First-principles data

With SevenNet-l3i5 (machine-learned potential), we obtain for TiSiO4 (Cmmm) a lowest Γ-point phonon frequency excluding acoustic modes (imaginary reported as negative) of 143.9 cm^-1. With PBE, we obtain for beta1-Cu3Al (Fm-3m) an electronic density of states near the Fermi level (within about 0.2 eV) of 0.273 states/eV per atom and a mean magnitude of the group velocity on the Fermi surface of 11.73 10⁵ m/s.